Compound & Space group & System & Functional & Remark & Result \\
\hline
4H-SiC & P63mc, #186 & Nb dopant on a Si site, 4H polytype, charge -1, spin 1, on the quasi-cubic site of Si, about C3v symmetry, nucleus: C with 4 Si at 1.88 Å, 4.24 Å from the atom with the most spin, mean of 6 alike & r²SCAN on HSE06 geometries & in a test radical the isotropic part was over 25% off the all-electron value & isotropic ¹³C hyperfine coupling a 5.70 MHz; axial ¹³C hyperfine coupling b (A∥ = a + 2b) 0.44 MHz \\
rearranged form of bare β-Si3N4(0001) & - & recoil ejection of Si from the surface, kick along the outward normal to the Si atom, which has 3 Si-N bonds to the surface and lies 0.66 Å below the highest atom, 1.50 nm² cell at 0 K & r²SCAN molecular dynamics & not checked against measurements & outward kinetic energy left to the SiN once it has escaped (estimated after a recoil of 17.81 eV) 1.39 eV; outward kinetic energy left to the SiN once it has escaped (estimated after a recoil of 18.88 eV) 2.05 eV \\
ScBr3* dissociation to ScBr2* and Br* on the Al/Sc-terminated Al3Sc(111) surface at a preadsorbed CH3CH(CH2)CH3 coverage of 3.4 nm⁻² & - & A = 1.16 nm² & RPBE//rev-vdW-DF2 & the barrier may be too high, as the path starts above the reactants' lowest state; the saddle has no imaginary mode on a rigid slab; the layer rearranges into a higher form than its reference, and a lower one may exist; any barrier to entering the layer is left out & energy of the transition state relative to the gas-phase reactant 1.60 eV \\
reaction AlH3(N(CH3)3)* → AlH2(N(CH3)3)* + H* on Mo(110) precovered with 2.3 (Cp) per nm² & - & A = 1.75 nm² & r²SCAN+rVV10//rev-vdW-DF2 & the same calculation in rev-vdW-DF2 missed its lab check on clean surfaces' barriers; the clean surface's cell may differ in width & energy of the transition state less that on the clean surface, both relative to the gas 0.34 eV \\
amorphous In-Zn oxide (In:Zn = 5:1) & - & In atom (bonded to 6 O; to 5 O without the defect; 3.95 Å from the defect) at an O vacancy with one H 4.1 Å away (charge +1; as H on metal; the missing O was bonded to 4 In; the metals nearest to the vacant site are In at 2.2 Å, In at 2.3 Å, In at 2.5 Å, In at 2.7 Å and Zn at 2.9 Å) & DFT (r2SCAN) & such values missed their lab check, which had only other elements; a learned potential made the glass & quadrupole coupling C_Q of ¹¹⁵In 252 MHz; field-gradient asymmetry η 0.20 \\
V_As close to the interface of Al2O3 and As-terminated GaAs(001) & - & 3.6 Å into the GaAs from interface 1, the upper As-terminated (001) face of GaAs against Al2O3, at a site bonded to 4 Ga & hybrid DFT (HSE06) & one site in one model; one charge is only metastable; includes a wider rearrangement of the stack; the defect moves or rebonds away from this site; this method missed its lab check & transition level above valence band of amorphous Al2O3 (+2/+1) 3.45 eV; transition level below conduction band of amorphous Al2O3 (+2/+1) 1.99 eV \\
α-Al2O3 & - & As dopant on an Al site, q = -2, with off-site relaxation of the arsenic atom & HSE06 (partly with r²SCAN force constants) + T-matrix & not checked against measurements; the defect's scattering is probably a little low; a charged defect's resonance can depend on the cell's size & lowest resonant phonon-scattering frequency (sharp or broad, from the scattering phase shifts) 3.6 THz \\
Ru(Me-amd)2(CO)2 adsorbed on Ru(10-15) precovered with 5.9 NH per nm² & - & 1.69 nm² cell, Me-amd: N,N'-dimethylacetamidinate & rev-vdW-DF2 & the layer rearranges into a higher form than its reference, and a lower one may exist; the search may have missed a lower arrangement of the layer & longest C-C bond length within the adsorbate 1.52 Å; longest Ru-C bond length within the adsorbate 1.95 Å; longest C-O bond length within the adsorbate 1.25 Å \\
non-crystalline InGaZnO4 & - & O atom (bonded to 1 In, 1 Ga and 2 Zn; 3.09 Å from the defect) at an O vacancy holding two H (charge 0; as one H on metal and a hydroxyl; the missing O was bonded to 3 In; nearest metals In at 2.0 Å, In at 2.2 Å, In at 2.3 Å, Zn at 3.0 Å and In at 3.2 Å) & HSE06 on r²SCAN geometries & such values missed their lab check; a learned potential made the glass; includes a lasting rearrangement of the glass & quadrupole coupling C_Q of ¹⁷O -2.01 MHz \\
Si dangling bond (backed by three O) with B in place of the Si near the interface of SiO2 on Si(001) (model 2) & - & distance from interface 1 into the amorphous SiO2: 2.6 Å & DFT (r2SCAN) & one site in one model; shallow levels aren't counted & stable charge across the gap of Si 0.00 e \\
GaN(10-10) fully covered with Ga–NH2 and N–H groups (one adsorbate per top-layer Ga or N) & - & band of the symmetric N-H stretch of weakly hydrogen-bonded NH2 bonded to Ga (4 modes per cell) at the reacting site before the step N-H* + HfCl4 → N-HfCl3* + HCl, simulation cell of 1.0 nm² & rev-vdW-DF2 & - & mean length of the stretching bonds 1.029 Å \\
glassy Hf2Si2O5N2 & - & one He atom & transition-state theory on PBE0-D3(BJ) on r²SCAN+rVV10 geometries & not checked against measurements; a learned potential made the glass; uncertain by an order of magnitude or more; a real film may be far more permeable & log10 of the permeability in mol/(m s Pa) (dilute gas, 25 °C, median over 5 cells) -27.7; log10 of the permeability in mol/(m s Pa) (dilute gas, 200 °C, median over 5 cells) -22.4; log10 of the permeability in mol/(m s Pa) (dilute gas, 400 °C, median over 5 cells) -19.7; log10 of the permeability in mol/(m s Pa) (dilute gas, 900 °C, median over 5 cells) -17.0 \\